Computed values

* Be6Nb8V (P1), close dopant pair: r2SCAN meta-GGA d_min(V–V) 2.882 Å